Computed values

formula  symmetry  system  theory  result
rhombohedral barium tungsten oxide (Ba9W7O27)  No. 166  -  r2SCAN  mass per unit volume 8.22 g/cc; energy above the convex hull of competing phases 44 meV/atom; cohesion energy 6.31 eV per atom; N(E_F) 0.05 per eV per atom
KTlBa5Nb8O26  P2  -  r2SCAN  mass per unit volume 5.38 g/cc; energy above the convex hull of competing phases 46 meV/atom; cohesion energy 6.35 eV per atom
orthorhombic Sc4Os3In intermetallic  No. 65  (1 0 0) facet  r2SCAN  work function Φ 3.14 eV
Ag4Ti3S8  P3m1  -  HSE06  theoretical band gap 0.09 eV
monoclinic BiO(HCO3)  No. 14  -  r2SCAN+rVV10  magnetization M 0.00 μB per atom
orthorhombic Al2MgGeP4 (0 1 0)  No. 31  -  r2SCAN  surface formation energy 0.77 J/m^2
orthorhombic ZrSF2  No. 51  -  r2SCAN  ion-clamped dielectric constant (r²SCAN) 4.71
monoclinic yttrium manganese iron oxide (YMnFeO4)  No. 12  -  r2SCAN  energy above the convex hull of competing phases 28 meV/atom
orthorhombic Mg3S2O12Se  No. 62  -  r2SCAN  magnetization M 0.00 μB per atom
cubic FeBaO3  No. 221  -  r2SCAN  shear modulus μ 99 GPa; tensile modulus 246 GPa
W2TeSe3  P-6m2  -  r2SCAN+rVV10  mass per unit volume 9.23 g/cc; energy above the convex hull of competing phases 36 meV/atom; cohesion energy 5.02 eV per atom
tetragonal ordered Ta0.5Nb0.5 (0 0 1)  No. 129  -  r2SCAN  surface formation energy 2.37 J/m^2